First-principles data

Calculations on the reaction Ru(acac)(CO)2* + H2 → RuH(CO)2* + Hacac on amorphous SiO2 with 4.1 OH per nm², carrying the product of O-H* + Ru(acac)2(CO)2 → O-Ru(acac)(CO)2* + Hacac (slab cell with a surface area of 1.45 nm²) with ωB97M-V//r2SCAN+rVV10 (remark: not checked against measurements; one patch of a glass that a learned potential made; the precursor's own reaction is doubtful; the slab has a lower form) yield an activation barrier (from the adsorbed state) of 0.97 eV, a transition-state energy (relative to the separated reactants) of 0.17 eV, a reaction energy (from the separated reactants to the adsorbed products) of -0.97 eV, a reaction energy (from the separated reactants to the separated products) of 0.71 eV, a reaction energy (from the separated reactants to the separated products, with the surface annealed) of 0.45 eV and a desorption energy of the gaseous product of 1.68 eV.

Calculations on the reaction N-H* + Al(iBu)3 → N-Al(iBu)2* + isobutane (Al(iBu)3 = triisobutylaluminium) on NH2/NH-terminated amorphous Si3N4 (4.3 NH2/nm², 4.3 NH/nm²) (slab cell with a surface area of 2.33 nm²) with rev-vdW-DF2//r2SCAN+rVV10 (remark: r2SCAN+rVV10 missed its lab check on barriers; a lower path may exist; its edge-sharing tetrahedra may be unusually reactive; one patch of a glass that a learned potential made; the slab has a lower form) yield an activation barrier (from the adsorbed state) of 1.16 eV and a transition-state energy (relative to the separated reactants) of -0.62 eV.

With ωB97M-V//r2SCAN+rVV10, we obtain for the reaction O-H* + Hf(MeCp)2Me(OMe) → O-Hf(MeCp)2(OMe)* + CH4 (Hf(MeCp)2Me(OMe) = methoxo(methyl)bis(methylcyclopentadienyl)hafnium) on 4H-SiC(0001), with one OH on each top Si atom (0.98 nm² cell) (remark: r2SCAN+rVV10 missed its lab check on barriers; on the hexagonally stacked one of this polytype's two terraces; the saddle may be that of another motion) an activation barrier (from the adsorbed state) of 1.31 eV and a transition-state energy (relative to the separated reactants) of 0.38 eV.

Calculations on the reaction Mo(PhEt)2 → C16H19Mo* + H* (by C-H scission; Mo(PhEt)2 = bis(ethylbenzene)molybdenum) at a full inhibitor layer of butanethiol (bound by BuSH → C4H9S* + ½ H2; 6.1 per nm²), less one molecule per cell, on bare W(110) (1.48 nm² cell) with rev-vdW-DF2//r2SCAN+rVV10 (remark: not checked against measurements; an unconfirmed saddle; the reference layer relaxed to a lower form) yield an activation barrier (from the adsorbed state) of 1.81 eV.